Simulation summary

Compound	Space group	Theory	Density of states within about 0.4 eV of the Fermi energy [states/eV per atom]
Ba2Mg4PbSb3	P-4m2, #115	PBEsol	0.375